First-principles data

BaMgZn2Ga2 [P-3m1] by LDA -> density of electronic states g(E) within roughly 0.2 eV on either side of the Fermi level 0.448 states/eV per atom
ScZr3Cu4 [P4/mmm] by HSE06 -> density of electronic states g(E) within roughly 0.2 eV on either side of the Fermi level 0.875 states/eV per atom
Mg2Ag2In, (100) thin film, slab thickness of about 8 Å, surface indexed in the ordered cell by HISS -> density of electronic states g(E) within roughly 0.2 eV on either side of the Fermi level 0.353 states/eV per atom
FeGe2, (100) film, about 9 Å thick by PBEsol -> density of electronic states g(E) within roughly 0.2 eV on either side of the Fermi level 0.690 states/eV per atom, degree of spin polarisation around E_F -20.31 %, largest local magnetic moment (spin contribution) 1.339 μB
Fe4Pt4Ni (110) surface [I4/mmm], t_film = 11.4 Å by HISS (remark: doubtful: the run may have ended in a false, metastable or unconverged electronic or spin state) -> density of electronic states g(E) within roughly 0.2 eV on either side of the Fermi level 0.197 states/eV per atom, degree of spin polarisation around E_F 22.52 %, largest local magnetic moment (spin contribution) 3.557 μB
LiRuO3 (11-20) surface [R3c], t_film = 7.5 Å by r2SCAN -> density of electronic states g(E) within roughly 0.2 eV on either side of the Fermi level 0.497 states/eV per atom
AuCuZn2 (100) surface [Pmmn], t_film = 8.8 Å by r2SCAN (remark: doubtful) -> density of electronic states g(E) within roughly 0.2 eV on either side of the Fermi level 0.375 states/eV per atom
La6NbO12 [R-3], (10-11) surface, 13.2 Å film by optPBE-vdW -> density of electronic states g(E) within roughly 0.2 eV on either side of the Fermi level 0.513 states/eV per atom
Sr2AgGa [Amm2] by BLYP -> density of electronic states g(E) within roughly 0.2 eV on either side of the Fermi level 0.806 states/eV per atom, average band velocity magnitude at E_F 3.767 10⁵ m/s
SrMg2Rh (001) surface [Cmcm], t_film = 16.0 Å by r²SCAN+SOC -> density of electronic states g(E) within roughly 0.2 eV on either side of the Fermi level 0.464 states/eV per atom
Zr3NbGa2C2 (11-20) surface [P3m1], t_film = 6.5 Å by HSE06 -> density of electronic states g(E) within roughly 0.2 eV on either side of the Fermi level 0.446 states/eV per atom
bcc Fe (110) surface [Im-3m], t_film = 7.9 Å by LDA -> density of electronic states g(E) within roughly 0.2 eV on either side of the Fermi level 1.263 states/eV per atom, degree of spin polarisation around E_F 21.82 %, largest local magnetic moment (spin contribution) 2.190 μB, magnetocrystalline anisotropy per atom (positive favours an easy axis over an easy plane) 0.117 meV atom⁻¹, E_MCA/A of the film (> 0 for easy axis) 1.402 mJ/m², orbital moment of the most magnetic element 0.044 μB
IrPd5 [P-6m2], (11-20) surface, 5.5 Å film by HSE06 -> density of electronic states g(E) within roughly 0.2 eV on either side of the Fermi level 1.045 states/eV per atom
MoRu6, (001) film, about 12 Å thick ({210} on the underlying cubic axes) by HISS -> density of electronic states g(E) within roughly 0.2 eV on either side of the Fermi level 0.725 states/eV per atom
Sc2CuSe [Cmcm] by r²SCAN+SOC -> density of electronic states g(E) within roughly 0.2 eV on either side of the Fermi level 0.575 states/eV per atom
Pt2AuGa2 (100) surface [P4/mbm], t_film = 7.4 Å by LDA -> density of electronic states g(E) within roughly 0.2 eV on either side of the Fermi level 0.339 states/eV per atom
La2Pt6Zn, (0001) thin film, slab thickness of about 12 Å, indexed in the ordered cell, Pt atoms nearest the surface replaced with Ni by PBEsol -> density of electronic states g(E) within roughly 0.2 eV on either side of the Fermi level 0.387 states/eV per atom
RuCu2Al6 [P-3m1] by r2SCAN (remark: doubtful) -> density of electronic states g(E) within roughly 0.2 eV on either side of the Fermi level 0.365 states/eV per atom
PtAg3 (11-20) surface [R-3m], t_film = 4.2 Å by HSE06 -> density of electronic states g(E) within roughly 0.2 eV on either side of the Fermi level 0.535 states/eV per atom
NbRu3Ge2 [P4/mmm] by vdW-DF-cx -> density of electronic states g(E) within roughly 0.2 eV on either side of the Fermi level 0.568 states/eV per atom
TaNb2Si2 (100) surface [P4/mbm], t_film = 13.4 Å by r2SCAN -> density of electronic states g(E) within roughly 0.2 eV on either side of the Fermi level 0.508 states/eV per atom
Ba2Y2Bi2S (100) surface [I4/mmm], t_film = 12.9 Å by HSE12s -> density of electronic states g(E) within roughly 0.2 eV on either side of the Fermi level 0.802 states/eV per atom
V5W4Cr [P4/mmm], (110) surface, 6.4 Å film by r2SCAN -> density of electronic states g(E) within roughly 0.2 eV on either side of the Fermi level 1.073 states/eV per atom
Rh5Ge3 (100) surface [Pbam], t_film = 10.8 Å by r²SCAN+D3(BJ)-ATM -> density of electronic states g(E) within roughly 0.2 eV on either side of the Fermi level 0.633 states/eV per atom